{"compound": "adsorption of BCl₃ on Ta-terminated θ-TaN(0001) (bare)", "system": "coverage 1.12 per nm², intact", "method": "vdW-DF2", "remark": "the surface is metastable, as it has a lower form; at best metastable, as a reacted form is lower in r2SCAN+rVV10", "length of the shortest adsorbate-to-surface Cl-Ta bond [Å]": 2.63}